BeZn₃Te₄ [I4̄2m] by MACE-MPA-0 (machine-learned potential) => V/N 28 Å³/atom